Calculated properties

With HSE06 hybrid DFT, we obtain for selenium incorporated on the tellurium sublattice (SeTe) in SnSTe in I4_1md, tetragonal (1 out of 8) (remark: doubtful: this method may have relaxed the cell to another structure than the given one) a DOS within ~0.4 eV of EF of 0.154 states/eV per atom.
With r2SCAN meta-GGA, we obtain for Ti substituting for Zr in HfZrB4 in P6/mmm (1 in 4) a DOS within ~0.4 eV of EF of 0.099 states/eV per atom.
With DFT (PBEsol), we obtain for a neutral osmium vacancy defect (VOs) in ThOsSi3 in I4mm, tetragonal (cell size N_atoms = 25) a DOS within ~0.4 eV of EF of 0.420 states/eV per atom.
With TM, we obtain for tin incorporated on the aluminum sublattice (SnAl) in Nb2WAlC2 in P6_3mc, hexagonal (1 out of 8) a DOS within ~0.4 eV of EF of 0.428 states/eV per atom.